Simulation summary

- BiCdO2Cl (P4mm, no. 99): r²SCAN+rVV10 shear modulus μ 12 GPa, Young's modulus of elasticity 34 GPa
- AgHg2BS4 (Pmn2_1, no. 31): r²SCAN+rVV10 shear modulus μ 20 GPa, Young's modulus of elasticity 56 GPa
- Y3PdAu (R3, no. 146): r²SCAN shear modulus μ 11 GPa, Young's modulus of elasticity 31 GPa
- Mn2Co5Si12 (P4/mmm): r²SCAN shear modulus μ 118 GPa, Young's modulus of elasticity 298 GPa
- FeNi2Zn (I4/mmm, no. 139): r²SCAN shear modulus μ 79 GPa, Young's modulus of elasticity 208 GPa
- DyCo2B2 (I4/mmm): r²SCAN shear modulus μ 116 GPa, Young's modulus of elasticity 280 GPa
- marcasite-type RuAs2 (Pnnm): r²SCAN shear modulus μ 119 GPa, Young's modulus of elasticity 288 GPa
- Cu4TaW3O16 (P1, no. 1): r²SCAN shear modulus μ 62 GPa, Young's modulus of elasticity 161 GPa
- ZrTaIr2SnSb (P-4m2): PBEsol shear modulus μ 76 GPa, Young's modulus of elasticity 201 GPa
- Ag2SnCl4 (Fmm2, no. 42): r²SCAN+rVV10 shear modulus μ 8 GPa, Young's modulus of elasticity 22 GPa
- Ba2Ca13Pt6In3 (C2/m, no. 12): r²SCAN shear modulus μ 19 GPa, Young's modulus of elasticity 50 GPa
- Bi12MoSb11Te36 (P1): r²SCAN+rVV10 shear modulus μ 19 GPa, Young's modulus of elasticity 46 GPa